First-principles data

r2SCAN+U run on Rb2LiVF6 (Fm-3m, no. 225) finished: CBM effective mass = 38.00 m_0
r2SCAN+rVV10 run on La2GaP (Cmcm, no. 63) finished: centroid of the occupied Ga 4p PDOS (EF = 0) = -1.40 eV, number of 3p electrons per phosphorus atom in filled states = 3.8, centroid of the occupied P 3p PDOS (EF = 0) = -2.34 eV
r²SCAN run on V3Rh6Ga (P2_1/m, no. 11) finished: number of 3d electrons per vanadium atom in filled states = 3.7, centroid of the occupied V 3d PDOS (EF = 0) = -2.33 eV, number of 4d electrons per rhodium atom in filled states = 8.3, centroid of the occupied Rh 4d PDOS (EF = 0) = -3.19 eV, number of 4s electrons per gallium atom in filled states = 1.1, centroid of the occupied Ga 4s PDOS (EF = 0) = -7.70 eV
r2SCAN+rVV10 run on Cs3K2AuSb2 (R-3m, no. 166), 121Sb Mössbauer spectroscopy finished: isomer shift at Sb nuclei (InSb standard) = 1.07 mm/s, e²qQ for Sb = -5.94 mm/s, main component Vzz of the EFG tensor at Sb = 13.6 ×10²¹ V/m², EFG asymmetry (Sb) = 0.00
r2SCAN+SOC run on Rb2K3NaF6 (C2/m, no. 12) finished: spin splitting of the valence band = 0.00 meV, valence-band linear Rashba/Dresselhaus spin-splitting coefficient = 0.00 eV Å, conduction-band spin splitting = 0.00 meV, conduction-band spin-splitting coefficient α = 0.00 eV Å
r²SCAN run on Ni8Ru (I4/mmm) finished: number of 3d electrons per nickel atom in filled states = 8.8, centroid of the occupied Ni 3d PDOS (EF = 0) = -2.38 eV, number of 4d electrons per ruthenium atom in filled states = 7.4, centroid of the occupied Ru 4d PDOS (EF = 0) = -3.28 eV
r2SCAN+rVV10 run on Rb5AuCl4 (I4/mmm, no. 139) finished: conduction-band density-of-states effective mass = 1.5 m_0, effective density of states in the conduction band at 300 K = 4.6e+19 per cm³, ΔE to next CB = 1.03 eV, hole mass = 1.1 m_0, density of states effective mass of holes = 2.9 m_0, effective density of states in the valence band at 300 K = 1.2e+20 per cm³
r2SCAN+U+rVV10 run on CsAgVBr6 (C2) finished: number of 5p electrons per cesium atom in filled states = 6.0, centre of gravity of the occupied Cs 5p states with respect to the top of the valence band = -7.35 eV, number of 4d electrons per silver atom in filled states = 9.6, centre of gravity of the occupied Ag 4d states with respect to the top of the valence band = -3.30 eV, number of 3d electrons per vanadium atom in filled states = 3.4, centre of gravity of the occupied V 3d states with respect to the top of the valence band = -1.81 eV